alpha-cristobalite SiO$_{2}$ (001) surface (P4$_{1}$2$_{1}$2), 12.3 Å thick film
functional: SCAN
remark: doubtful: it includes the strain energy of another functional's geometry
surface energy σ: 2.18 J/m^2
expt.: SiO2 (phase not stated): mean surface energy = 0.307 J/m² (silica)

InAl$_{2}$As$_{3}$ (Pmn2$_{1}$)
functional: PBEsol
calculated largest gap near E$_{F}$: 0.791 eV
calculated HOMO-LUMO gap: 0.791 eV

Y$_{8}$CoIn$_{3}$ (P6$_{3}$mc), neutral V$_\text{Y}$ (site 2 of 4), 24-atom supercell, referenced to the pure elements
functional: PBEsol
formation energy E$_{f}$: 2.32 eV

La$_{4}$ZnAl$_{2}$ (10$\bar{1}$1) surface (R$\bar{3}$m), 13.4 Å thick film
functional: HSE06
WF: 3.00 eV